DFT results

With r2SCAN+D3(BJ), we obtain for monoclinic BiSb₃S₄Te₂ in Pm a bulk modulus K of 27 GPa. With GGA-PBEsol, we obtain for AgNi2Ga in P4/mmm a bulk modulus K of 173 GPa. With SevenNet-0 (machine-learned potential), we obtain for monoclinic K₂PdO₃ in C2/m a bulk modulus K of 74 GPa. Calculations on orthorhombic MgTi₂Ta in Cmmm with PET-MAD-S 1.6 (machine-learned potential) (remark: doubtful: it relaxed to a cell whose proportions differ from the given one's by over 8%) yield a bulk modulus K of 90 GPa. With GGA-PBEsol, we obtain for rhombohedral ScYO₃ in R3̄ a bulk modulus K of 164 GPa. With SevenNet-0 (machine-learned potential), we obtain for tetragonal Ca₂AlO₄ in I4/mmm a bulk modulus K of 133 GPa. With PET-MAD-S 1.6 (machine-learned potential), we obtain for monoclinic Y₅LuN₆ in C2/m a bulk modulus K of 149 GPa. Calculations on L21 TiNi₂In with PET-OMAD-S (machine-learned potential) yield a bulk modulus K of 156 GPa. Calculations on tetragonal CdCrSn in P4/nmm with rVV10 yield a bulk modulus K of 57 GPa. With PET-MAD-S 1.6 (machine-learned potential), we obtain for tetragonal ordered KNa₀.₅Li₀.₅Te in P4̄m2 a bulk modulus K of 20 GPa. With GGA-PBEsol, we obtain for Sn2Ge3S2Te3 in Cm a bulk modulus K of 43 GPa. With PET-OMat-S (machine-learned potential), we obtain for monoclinic K₂Li₂TiSe₄ in C2/m a bulk modulus K of 33 GPa. With GGA-PBEsol, we obtain for cubic NiCuAs in F4̄3m a bulk modulus K of 146 GPa. Calculations on orthorhombic Al₂PTaO₈ in Cmmm with SevenNet-l3i5 (machine-learned potential) yield a bulk modulus K of 207 GPa. Calculations on triclinic AgGaP₂Se₅S in P1 with PET-OMat-S+D3(BJ) (machine-learned potential) yield a bulk modulus K of 28 GPa. Calculations on monoclinic Ga₃AlNSb₂As in Pm with PET-MAD-S 1.6 (machine-learned potential) yield a bulk modulus K of 69 GPa.